Compound, Space group, System, Method, Remark, Result
NaCl-type neptunium monoselenide(110) surface, -, 6.0 Å film, LDA, -, density of states within about 0.2 eV of the Fermi energy 4.653 states/eV per atom; near-EF spin polarization 90.33 %; highest spin magnetic moment among all atomic sites 3.760 μ_B
Ti10AuSb5 (titanium gold antimonide), No. 5, "neutral Sb-site vacancy (V(Sb)) (next to 10 Ti), 32-atom cell, from the pure elements", r2SCAN+SOC, doubtful: it includes the strain energy of another functional's geometry, formation energy 4.22 eV
intermetallic Ta2NbAl2, -, "(100) film, about 14 Å thick (on the ordered crystal's own axes), with Zn for the outermost Al", HSE06, -, vacuum work function 4.26 eV
Na2TeI6, No. 148, -, PBEsol+D3, -, elastic constant C33 26.36 GPa; elastic constant C44 11.24 GPa; maximum zone-centre phonon frequency ω_max of the modelled cell 175.6 cm⁻¹; VRH Poisson's ratio 0.289
Rh2SrSiGe, No. 67, "Al at the Si position (Al(Si)), 1 in 6", PBEsol, -, substitutional energy 0.49 eV
intermetallic Pt4Au, -, "(101) film, about 10 Å thick ({531} on the underlying cubic axes)", HSE06, -, density of states within about 0.2 eV of the Fermi energy 0.936 states/eV per atom
intermetallic CoCu2Al4(010) surface, No. 8, 6.9 Å film, HISS, -, density of states within about 0.2 eV of the Fermi energy 0.268 states/eV per atom
intermetallic Ca3Ag2Zn(101) surface, No. 123, 3.4 Å film, LDA, -, vacuum work function 2.29 eV
V4N3 (vanadium nitride), No. 139, "(100)-oriented surface, 4.0 Å film", PBEsol, -, density of states within about 0.2 eV of the Fermi energy 0.680 states/eV per atom
PbRaTeO6(11-20) surface, No. 149, 11.0 Å film, HSE12s, -, electron affinity 4.82 eV
Hf2Ag4S4TeSe, No. 8, -, PET-OMAD-S (machine-learned potential), -, cell volume per atom 23.3 Å³/atom
intermetallic MnNi6Ga, No. 187, -, WC, -, computed band-gap energy 0.00 eV